Simulation summary

formula & symmetry & method & volume per atom [Å^3/atom] \\
\hline
Sn₃SSe₃Te₂ & P3m1 & r²SCAN+D3(BJ) & 27.7 \\
NiCoS₂ & P4̄m2 & SCAN+rVV10 & 16.2 \\